Within MEAM (force field), Fe₄Mn₃Ni [#12] is found to have a bulk modulus of 160 GPa. Within r²SCAN, double perovskite cesium silver antimony bromide is found to have a bulk modulus of 26 GPa. HgS₃Se₃Zn₅ [#156] was studied in MACE-MPA-0 (machine-learned potential), where its bulk modulus equals 58 GPa. L12 NiPt₃ [#221] was studied in MACE-MPA-0 (machine-learned potential), where its bulk modulus equals 240 GPa.